Simulation summary

Within HSE06 (partly with r2SCAN force constants) + T-matrix and Boltzmann transport, a magnesium interstitial defect (Mg_i) in cassiterite (SnO2) (+2 charge state, 1 × 10²⁰ defects per cm³, excluding scattering by free carriers, isotropic average) (remark: the same calculation in r2SCAN missed its lab check on dopants that give free carriers; the defect's scattering is probably a little low) is found to have a reduction of the lattice thermal conductivity at 300 K of 31 % and an added thermal resistivity at 300 K of 9.6 m K/kW. Within PBEsol (partly with r2SCAN force constants) + T-matrix and Boltzmann transport, arsenic incorporated on the silicon sublattice (As_Si) in β-Si3N4 [P63/m, no. 176] (q = -3, As relaxed off-site to a vacancy–interstitial-like geometry, no electron–phonon scattering, defect density 1e20 cm⁻³, isotropic average) (remark: the same calculation in r2SCAN missed its lab check on dopants that give free carriers; the defect's scattering is probably a little low; this method makes the pure crystal's conductivity far too high; a defect's relative effect may be much too large) is found to have a reduction of the lattice thermal conductivity at 300 K of 70 %.